Simulation summary

1. orthorhombic Ca2NiSn6 (011) surface (space group Amm2), Sn-terminated, with Ca and Sn beneath: r2SCAN work function 4.20 eV
2. orthorhombic ZnCoPdO4 (101) surface (space group Imma), terminated by half a plane of Co, with Zn beneath, from the bulk band edges: HSE06 electron affinity 3.63 eV
3. tetragonal Hf2In (101) surface (space group I4/mmm), Hf-terminated, with In beneath: r2SCAN surface energy 1.78 J/m2
4. monoclinic Ca5(BO3)3F (space group Cm), B-site vacancy: HSE06 (remark: further charges may be stable) transition level above valence band (+2/+1) 0.55 eV, transition level below conduction band (+2/+1) 5.49 eV, transition level above valence band (+1/-1) 2.14 eV, transition level below conduction band (+1/-1) 3.90 eV, transition level above valence band (-1/-3) 4.02 eV, transition level below conduction band (-1/-3) 2.02 eV
5. orthorhombic TiSn3O8 (space group Immm), Ti-site vacancy, in the growth that favours it most: r²SCAN with HSE06 band edges (remark: further charges may be stable) formation energy with Fermi level at valence band top (charge +2) 6.85 eV, formation energy with Fermi level at valence band top (charge +1) 7.28 eV, formation energy with Fermi level at valence band top (charge 0) 8.50 eV, formation energy with Fermi level at valence band top (charge -1) 10.50 eV, formation energy with Fermi level at valence band top (charge -2) 12.19 eV, formation energy with Fermi level at valence band top (charge -3) 13.71 eV
6. ordered inverse spinel dizinc titanate, Ti-site vacancy: r²SCAN with HSE06 band edges (remark: further charges may be stable) unpaired electrons (charge -3) 1, unpaired electrons (charge -4) 0.00
7. triclinic Y4Zr3O12 (space group P-1), N dopant on an O site, site 2i at 0.17 0.43 0.57: r²SCAN with HSE06 band edges transition level above valence band (+3/+2) 1.42 eV, transition level below conduction band (+3/+2) 4.41 eV
8. rhombohedral Ba3Mn2IrO9 (10-11) surface (space group R-3m), BaO-terminated, with Ba beneath, from the bulk band edges: HSE06 ionization energy 3.64 eV
9. Ag2CuAsS4 (space group I-4), (101) surface, ending in half a plane of Ag over S, from the bulk band edges: r2SCAN electron affinity 4.67 eV
10. hexagonal dirubidium disulfide (Rb2S2) (space group P-62m), Rb-site vacancy, site 3g at 0.64 0 0.5: r²SCAN+rVV10 with HSE06 band edges (remark: further charges may be stable) unpaired electrons (charge 0) 1, unpaired electrons (charge -1) 0.00
11. xenotime-type holmium(III) arsenate, interstitial H: HSE06 (remark: 4f levels left out) transition level above valence band (+1/-1) 4.18 eV, transition level below conduction band (+1/-1) 1.89 eV
12. rhombohedral CdAl4As4Se (space group R3m), Li dopant on a Cd site, in the growth that favours it most: r²SCAN with HSE06 band edges (remark: further charges may be stable) formation energy with Fermi level in mid gap 0.20 eV